Calculated properties

amorphous SiO₂ with 4.1×10¹⁴ OH/cm², reaction O-H* + (O)2Si(SiCl3)Cl* → (O)3Si(SiCl3)* + HCl (later ligand exchange; following O-H* + Si2Cl6 → O-Si(SiCl3)Cl2* + HCl and then O-H* + O-Si(SiCl3)Cl2* → (O)2Si(SiCl3)Cl* + HCl; the grafted Si is bonded to two O of the surface; SiCl3 = trichlorosilyl), lateral cell area of 1.45 nm² / transition-state theory on HSE06-D3(BJ)//r2SCAN+rVV10 (remark: r2SCAN+rVV10 missed its lab check on barriers; may be largely strain; one patch of a glass that a learned potential made) / decadic logarithm of the kinetic constant for passing over the barrier, k in s⁻¹, at 100 °C -26.8 / decadic logarithm of the kinetic constant for passing over the barrier, k in s⁻¹, at 200 °C -18.5 / decadic logarithm of the kinetic constant for passing over the barrier, k in s⁻¹, at 300 °C -13.2 / decadic logarithm of the kinetic constant for passing over the barrier, k in s⁻¹, at 400 °C -9.4